{"compound": "BAl2PSb2", "space_group": "Imm2", "method": "PET-OMat-S (machine-learned potential)", "G_VRH [GPa]": 36.62, "E_VRH [GPa]": 92.91, "highest Γ-point phonon frequency of the simulation cell [cm-1]": 535.1, "Poisson's ratio νH in the Hill approximation": 0.269, "HV (empirical estimate) [GPa]": 5.530, "polycrystalline longitudinal sound velocity [km/s]": 5.295}
{"compound": "CoCuF4", "space_group": "Cmmm", "system": "(1+1) SL", "method": "v2-sregTM", "DOS near EF (about ±0.4 eV) [states/eV per atom]": 0.326, "spin polarization around the Fermi energy [%]": -96.90, "maximum local spin moment [μB]": 2.803}